{"compound": "Rb2AsOF5", "space_group": "I4mm, #107", "system": "biaxial ε_∥ = -0.5%, (110) plane", "method": "HISS", "computed electronic band gap [eV]": 6.51}
{"compound": "Rb2SeBr4", "space_group": "I4/mmm, #139", "method": "SG4", "computed electronic band gap [eV]": 1.90}
{"compound": "Li2LaGaO4", "space_group": "I-42m, #121", "system": "in the unit cell of Li2LaAlO4", "method": "hybrid DFT (HSE06)", "computed electronic band gap [eV]": 6.16}
{"compound": "CaGe", "space_group": "Cmcm, #63", "method": "r2SCAN+SOC", "computed electronic band gap [eV]": 0.00}
{"compound": "SbSeCl", "space_group": "P3m1, #156", "method": "HSE06+D3(BJ)", "computed electronic band gap [eV]": 1.41}
{"compound": "Ca4MgTe5", "space_group": "Immm, #71", "method": "HISS", "computed electronic band gap [eV]": 2.72}
{"compound": "orthorhombic germanium(II) selenide", "system": "under uniaxial strain of -0.5% in the [010] direction", "method": "hybrid DFT (HSE06)", "computed electronic band gap [eV]": 1.40, "expt.": "unstrained GeSe (orthorhombic, Pnma): band gap 1.1 eV (indirect)"}
{"compound": "Al6P2As3Sb", "space_group": "P-4m2, #115", "method": "DFT (r2SCAN)", "computed electronic band gap [eV]": 1.25}
{"compound": "SrCdAsI", "space_group": "R-3m, #166", "system": "biaxial ε_∥ = +2%, (0001) plane", "method": "rVV10", "computed electronic band gap [eV]": 0.31}
{"compound": "YScAl2N4", "space_group": "R3m", "method": "mBJ", "computed electronic band gap [eV]": 1.16}
{"compound": "BeCd3S2Te2", "space_group": "Cm, #8", "method": "hybrid DFT (HSE06)", "computed electronic band gap [eV]": 1.62}
{"compound": "TiPt2S3Se3", "space_group": "Cm, #8", "system": "(001) plane strained biaxially by -2.25%, remaining dimensions unchanged", "method": "HSE06+D3(BJ)", "computed electronic band gap [eV]": 1.06}
{"compound": "AuAsTe4", "space_group": "C2/m, #12", "system": "3 GPa", "method": "hybrid DFT (HSE06)", "computed electronic band gap [eV]": 0.00}
{"compound": "Ga2BAlN3As", "space_group": "Pm, #6", "method": "BLYP", "computed electronic band gap [eV]": 0.00}
{"compound": "RbMgBi", "space_group": "P4/nmm, #129", "system": "biaxial ε_∥ = -0.75%, (110) plane", "method": "B1WC", "computed electronic band gap [eV]": 1.15}
{"compound": "ZrTaZn", "space_group": "Imma, #74", "method": "DFT-LDA", "computed electronic band gap [eV]": 0.00}